Simulation summary

compound	symmetry	theory	remark	formation energy [eV/atom]	experimental value
tetragonal ZnCu$_{2}$Ni	#123	LDA	doubtful: it includes the strain energy of another functional's geometry	-0.1	-
Al2B3N4As	Imm2	r²SCAN	-	-0.7	-
monoclinic Sr$_{2}$N$_{2}$H	#15	AM05	-	-0.7	-
LaPtTe	P-6m2	PET-OMat-S (machine-learned potential)	-	-1.2	-
hexagonal Co$_{2}$Ru$_{3}$W	#187	GGA-PBEsol	-	0.2	-
KGaSi	P-6m2	RPA@r2SCAN	-	-0.1	-
Mn2AuGe	P4/mmm	r²SCAN	-	-0.2	-
Au2GeS3	Cmc21	GGA-PBEsol	-	-0.1	-
trigonal GaInSeTe	#156	r2SCAN+D4+SOC	-	-0.5	-
B19 titanium nickelide	#51	LDA	doubtful: it includes the strain energy of another functional's geometry	-0.4	TiNi (B2, Pm-3m): formation enthalpy -68 kJ/mol
tetragonal AgLiSO$_{4}$	#82	PBEsol+D3	-	-1.4	-
rhombohedral Al$_{2}$In$_{2}$Sc$_{3}$N$_{7}$	#166	r2SCAN+rVV10	doubtful: it includes the strain energy of another functional's geometry	-1.3	-